Simulation summary

Compound, System, Functional, Remark, C-H bond length in the transition state (breaking bond) [Å], TS imaginary mode frequency with a frozen slab (absolute value) [cm⁻¹], q_Bader(ads) at the TS [e], ZPVE correction to the forward barrier height [eV]
CHC* dissociation to C2* + H* on N/Ru(0001) with 5.9 N atoms/nm², in-plane cell area 1.02 nm², rev-vdW-DF2, "the layer rearranges into a higher form than its reference, and a lower one may exist", 1.45, 973, -0.75, -0.17